Computed values

wurtzite BeO with Mg on 16.7% of the cation sites (stress-free, one quasi-random Be40Mg8O48 cell, uniform polarization reversal through the layered hexagonal structure) was studied in r2SCAN+rVV10 (remark: not checked against measurements), where its switching barrier equals 251.9 meV per formula unit and its energy of the reversed state relative to the start, with the dopants left in place equals 0.0 meV per formula unit.
A Ga atom (bonded to 4 O; 3.39 Å from the defect) at interstitial H (charge -1; as H on metal; nearest metals Zn at 1.7 Å, Ga at 1.8 Å, Ga at 2.7 Å, Zn at 2.8 Å and Zn at 3.0 Å) in amorphous Ga-Zn oxide (Ga:Zn = 1:2) was studied in r2SCAN meta-GGA (remark: such values missed their lab check; a learned potential made the glass; usually not the lowest form at this charge; includes a lasting rearrangement of the glass), where its quadrupole coupling C_Q of ⁷¹Ga equals -13.0 MHz and its field-gradient asymmetry η equals 0.53.
Within DD-PBE0 on HSE06 geometries, a substitutional Re impurity at the Zn site in wurtzite zinc oxide (P6_3mc) (charge +2, spin 3/2, about Cs symmetry, nucleus: Zn with 4 O at 1.90 to 2.15 Å, 3.02 Å from the atom with the most spin) (remark: the isotropic part lacks core polarization) is found to have an isotropic ⁶⁷Zn hyperfine coupling a of 6.56 MHz and an axial ⁶⁷Zn hyperfine coupling b (A∥ = a + 2b) of 0.17 MHz.
a shorted capacitor of polar (Pca21) Hf0.5Zr0.5O2 (001) on Ti-ended TiN(111) and under Mo(110) (8 cation planes thick, ordered alloy, rock-salt TiN and bcc Mo strained to fit the film, abrupt single-domain model, polarization counted from cubic fluorite, polarized toward the top interface) was studied in RPBE on r2SCAN+rVV10 geometries (remark: not checked against measurements), where its out-of-plane electric field in the film (negative if it opposes the polarization) equals 3.3 MV/cm.
The reaction Te (adatom) + As (top layer) → Te (top layer) + As (adatom) (incorporation of an adatom) on clean 2×1 Si(001) with all top-layer sites occupied by arsenic (2.36 nm² surface cell) was studied in r2SCAN+rVV10 (remark: not checked against measurements), where its incorporation energy (negative if favourable) equals 0.92 eV.
Within r2SCAN on r2SCAN+rVV10 geometries, a surface Hf atom (bonded to 5 O, and to 2 O of the adsorbate; 0.8 Å below the adsorbate-free surface's top heavy atom) beside reacted Si(OEt)4 (split into C6H15O3Si (on Hf and O) and C2H5O (on Hf)) on HfO2(001) (monoclinic, clean surface) (θ = 0.95 nm⁻²) (remark: the surface is metastable, as it has a lower form; other products may be lower) is found to have a Bader charge of Hf (ground state) of 2.62 e and a Bader charge of Hf (with the core hole, counting its charge) of 2.75 e.
the Ti(CH3C(CH3)O) fragment adsorbed on the (0001) surface of Ti5Si3 terminated by both silicon and titanium was studied in RPBE//rev-vdW-DF2 (remark: the same calculation in rev-vdW-DF2 missed its lab check), where its formation energy (against Ti(s), CH4(g), H2O(g) and H2(g)) equals 1.73 eV.
K diffusing by the vacancy mechanism in zirconium carbide (ZrC) (Fm-3m) (occupying the Zr lattice site, associated with a missing Zr atom) was studied in RPBE on r2SCAN geometries (remark: the same calculation in r2SCAN missed its lab check; a lower path may be missing), where its activation energy of diffusion at a fixed vacancy concentration equals 0.33 eV.
diffusion of Pt along the (11-21)[1-100] symmetric tilt GB in hcp Ru was studied in DFT (PBEsol) (remark: the same calculation in r2SCAN missed its lab check), where its activation energy including any defect formation (along [1-100]) equals 3.51 eV, its activation energy including any defect formation (along [11-2-6]) equals 3.51 eV, its activation energy in the easiest direction minus the bulk's equals -1.83 eV and its activation energy in the easiest direction minus the bulk's, plus the segregation energy equals -1.97 eV.
Within DD-r2SCAN, a substitutional Tc impurity at the Al site in wurtzite aluminum nitride (P6_3mc) (N↑ − N↓ equivalent to 5 μB at q = -1 and 4 μB at q = -2) is found to have a transition level above valence band (-1/-2) of 5.82 eV and a transition level below conduction band (-1/-2) of 0.82 eV.
Within harmonic transition-state theory on r2SCAN+rVV10//rev-vdW-DF2, the reaction Si2Cl6* → SiCl2SiCl3* + Cl* on Ni-terminated δ-Ni2Si(100) (axes b < a < c) precovered with 1.9 PF3 per nm² (surface cell area 1.05 nm²) (remark: the same calculation in rev-vdW-DF2 missed its lab check on clean surfaces' barriers; any barrier to entering the layer is left out; may be too fast, as any rise to the separated fragments isn't counted) is found to have a log10 of the reaction probability per collision from the gas (300 °C, if the layer doesn't block it) of 0.0.
perovskite BaTiO3:Bi,Na (1 Bi_Ba + 1 Na_Ba per 8 f.u.) (lowest in energy of the arrangements tried, relaxed to σ_ij = 0, Cm space group) was studied in r2SCAN+rVV10 (remark: not checked against measurements; functionals give different space groups), where its share of O in the valence band edge equals 0.99 and its share of Ti in the conduction band edge equals 0.95.